DFT results

formula, system, method, remark, result
"Ge(100)-(2×1), with one H on each dimer atom", "etch step (*Ge)GeF3 + HCl(g) → *GeH + GeClF3(g) (HCl breaking the last Ge-Ge back bond; once the site has reacted with 2 HF), 1.28 nm² cell", rev-vdW-DF2//r2SCAN+rVV10, not checked against measurements; may include the relief of strain in an etched pit; other bonds change too, "reaction energy (from the separated reactants to the separated products) 1.29 eV; reaction energy (from the separated reactants to the adsorbed products, before desorption) 0.93 eV"
the reaction CCO* → CO* + C* on Ru(10-11), -, optB88-vdW//rev-vdW-DF2, not checked against measurements, reaction energy (each species adsorbed separately) -0.84 eV
the reaction Si2H6* + Cl* → SiH3SiH2* + HCl* on Mo(110) precovered with 8.9 Cl per nm², 1.12 nm² cell, optB88-vdW//rev-vdW-DF2, not checked against measurements; an adsorbed state may be short-lived, reaction energy (each species adsorbed separately) 0.69 eV
the reaction cyclo[CH2CH2CH2CH2CH]* → cyclo[CH2CH2CH2CHCH]* + H* on Ni(111), -, rev-vdW-DF2, not checked against measurements, reaction energy (each species adsorbed separately) -0.49 eV
a-SiO₂ (4.1 OH/nm²), "reaction O-H* + AlMe2(OiPr) → O-AlMe2* + iPrOH (AlMe2(OiPr) = isopropoxodimethylaluminium), A = 1.45 nm² per cell", rev-vdW-DF2//r2SCAN+rVV10, not checked against measurements; one patch of a glass that a learned potential made; the slab has a lower form, reaction energy (from the separated reactants to the adsorbed products) -1.84 eV; reaction energy (from the separated reactants to the separated products) -0.99 eV; desorption energy of the gaseous product 0.85 eV
a-HfO₂ (6.7 OH/nm²), "reaction O-H* + MoO2Cl2 → O-MoO2Cl* + HCl at a full inhibitor layer of trimethoxy(propyl)silane (bound by Si(nPr)(OMe)3 + H* → SiC5H13O2* + CH4O; 2.5 per nm²), less one molecule per cell,, A = 1.19 nm² per cell", rev-vdW-DF2//r2SCAN+rVV10, not checked against measurements; one patch of a glass that a learned potential made, reaction energy (from the separated reactants to the adsorbed products) -0.93 eV
reaction CHCHC* → CHC* + CH* on Si/Ti-terminated C54-TiSi2(131) (axes a < b < c), -, r2SCAN+rVV10//rev-vdW-DF2, not checked against measurements, reaction energy (each species adsorbed separately) 0.08 eV
bare TiC(100), "reaction HfCl4 → HfCl3* + Cl*, 1.21 nm² cell", RPBE//r2SCAN+rVV10, not checked against measurements, reaction energy (from the separated reactants to the adsorbed products) 0.46 eV
clean (111) surface of platinum, "reaction AcOH → OAc* + H* (by O-H scission; AcOH = acetic acid), A = 1.07 nm² per cell", RPBE//r2SCAN+rVV10, not checked against measurements; its electronic state is in doubt, reaction energy (from the separated reactants to the adsorbed products) 0.32 eV
O₂(a) → 2 O(a) over Rh(211) predosed with O to 16.9 atoms/nm², in-plane cell area 1.07 nm², rev-vdW-DF2, "not checked against measurements; the surface itself rearranges; the layer rearranges into a higher form than its reference, and a lower one may exist; an adsorbed state may be short-lived; the layer has a lower arrangement that the search missed; may include a further rebuilding of the surface; the layer is metastable; the products may have a lower form, or attract", reaction energy (each species adsorbed separately) -0.33 eV
the reaction Ta(CH3O)2* → Ta(CH3O)* + CH3O* on N-terminated ε-TaN(10-11), -, RPBE//rev-vdW-DF2, this method puts whole depositions too far uphill, reaction energy (each species adsorbed separately) 0.02 eV
the reaction cyclo[CH(SiI)CHCHCHCH]* → cyclo[CH(Si)CHCHCHCH]* + I* on Co/Si-terminated CoSi(100), -, r2SCAN+rVV10//rev-vdW-DF2, not checked against measurements; the slab's lower magnetic state isn't used, reaction energy (each species adsorbed separately) 0.34 eV
elementary step SiHF₃* → SiHF₂* + F* on the Si-terminated (011) surface of IrSi (axes b < a < c), -, rev-vdW-DF2, not checked against measurements, reaction energy (each species adsorbed separately) -1.46 eV
a-Si₃N₄ surface bearing 4.3 NH₂ groups and 4.3 NH groups per nm², "reaction NH2* + ethanedithiol → C2H5S2* + NH3 (ethanedithiol = 1,2-ethanedithiol), A = 1.16 nm² per cell", optB88-vdW//r2SCAN+rVV10, not checked against measurements; its edge-sharing tetrahedra may be unusually reactive; one patch of a glass that a learned potential made; the gaseous product is hardly bound there; the slab has a lower form, reaction energy (from the separated reactants to the adsorbed products) -0.02 eV
the reaction cyclo[CH2CH2CH2CH2CH2]* → cyclo[CH2CH2CH2CH2CH]* + H* on Mo/N-terminated β-Mo2N(001), -, r2SCAN+rVV10//rev-vdW-DF2, not checked against measurements, reaction energy (each species adsorbed separately) -0.26 eV
W(110) with 0.9 O per nm² on its terrace, "etch step *W + *O → WO(g) (the W is an adatom, and takes O from the terrace), 1.13 nm² cell", rev-vdW-DF2//r2SCAN+rVV10, not checked against measurements, "reaction energy (to the adsorbed products, before desorption) 0.77 eV; reaction energy (to the adsorbed product in its lowest form found) 0.50 eV"